Calculated properties

Ca3FeN3 (010) surface (Cmcm), 9.9 Å film by PET-OMat-S (machine-learned potential) → specific surface energy 0.55 J/m^2
Tl2ZrSe3 (P2_1/m), Ar_i^{×}, 24-atom cell by HSE03 → calculated largest gap near E_F 0.995 eV, calculated energy of the lowest unoccupied state relative to the highest occupied state 0.995 eV
hexalithium uranate (R-3m), F_O, 1 in 24 by DD-r2SCANH → calculated energy of the lowest unoccupied state relative to the highest occupied state 4.272 eV, total magnetic moment per cell 1 Bohr magnetons, highest spin magnetic moment among all atomic sites 1.105 Bohr magnetons
HfZr2Rh3, (001) film, about 15 Å thick (on the ordered crystal's own axes), with Ir for the outermost Rh by r²SCAN → work function 3.81 eV
lithium orthoniobate (I-43m), Mn_Li, 1 in 12 by TASK → total magnetic moment per cell 4 Bohr magnetons, highest spin magnetic moment among all atomic sites 4.383 Bohr magnetons
Hf6PdSb (Pm-3) by HISS → electronic DOS in a window of about ±0.4 eV centered on the Fermi energy 0.648 states/eV per atom
LaPdSi (P6_3/mmc) by PET-OMat-S (machine-learned potential) → G_H 22.70 GPa, isotropic Young's modulus in the Voigt–Reuss–Hill (VRH) scheme 62.54 GPa, c11 136.2 GPa, c12 98.69 GPa, c13 53.25 GPa, c33 106.1 GPa
SrPdP (P63/mmc) by HSE03 → calculated E_g 0.00 eV
Zr3Ag3S8 (R-3m), Li substituting for Ag (6-fold site), 1 in 6 by r2SCAN+SOC → ΔE_sub -2.29 eV
LaHf2Ir2 (I4/mmm), La_i^{×}, 25-atom cell by r2SCAN+SOC → electronic DOS in a window of about ±0.4 eV centered on the Fermi energy 0.663 states/eV per atom
CaAgGe2, (010) thin film, about 8 Å thick (on the ordered crystal's own axes), with Cu for the outermost Ag by HSE → calculated E_g 0.00 eV
TlSe-type InGaTe2 (I4/mcm), Ni_In, 1 in 8 by r²SCAN (remark: doubtful) → highest spin magnetic moment among all atomic sites 1.067 Bohr magnetons
Nb2Ni2GeSi (P4mm), Mo_Nb (next to 4 Ge, 4 Nb, 4 Ni and 1 Si), 1 in 8 by BEEF-vdW → electronic DOS in a window of about ±0.4 eV centered on the Fermi energy 0.705 states/eV per atom
KHfO3 (110) surface (C2/c), 7.7 Å film by HSE12s → conduction band minimum below the vacuum level 0.96 eV
Rb2CrF5 (P4/mmm) by DD-r2SCANH → calculated largest gap near E_F 10.21 eV, calculated energy of the lowest unoccupied state relative to the highest occupied state 10.21 eV, highest spin magnetic moment among all atomic sites 2.607 Bohr magnetons
La2CoCrO6 (R-3), V_Cr^{×}, 40-atom cell by HSE → calculated largest gap near E_F 1.424 eV, calculated energy of the lowest unoccupied state relative to the highest occupied state 1.424 eV, total magnetic moment per cell 6 Bohr magnetons, highest spin magnetic moment among all atomic sites 1.840 Bohr magnetons
zinc oxide (11-20) surface (R3m), 9.7 Å film by HISS → calculated E_g 3.70 eV [measured: bulk ZnO (hexagonal): band gap 3.2 eV (300 K, direct)]
PtCu2 (P-3m1), (11-20) surface, 8.0 Å film by HSE (remark: doubtful: it includes the strain energy of another functional's geometry) → specific surface energy 1.85 J/m^2
Ga8As3Sb5 (Amm2), V_Ga^{×} (site 2 of 6), 32-atom cell, from the pure elements by HSE (remark: doubtful: it includes the strain energy of another functional's geometry) → formation enthalpy 3.22 eV
Sr2MnS2F2 (P-4m2), In_Mn, 1 in 4 by r2SCAN+rVV10 → ΔE_sub 1.97 eV
Na4In4As3P (P1) by SevenNet-l3i5 (machine-learned potential) → polycrystalline transverse sound velocity 1.561 km s⁻¹, θ_D from the mean sound velocity 171.9 K
Sr2CaPd4Sb3 (P-4m2), V_Pd^{×} (site 3 of 3), 30-atom cell by r²SCAN → average outward breathing displacement of the defect's nearest neighbours -0.095 Å, largest host-atom relaxation distance 0.306 Å
RhCo (P4/mmm) by GGA-PBEsol → lowest Γ-point phonon frequency excluding acoustic modes (imaginary reported as negative) 193.1 cm⁻¹
SrCuGe (P2_13), Au_Cu, 1 in 8 by r²SCAN → length of lattice vector a 6.555 Å, average distance from the dopant site to its 3 nearest neighbors 2.506 Å, volume change per atom 1.408 %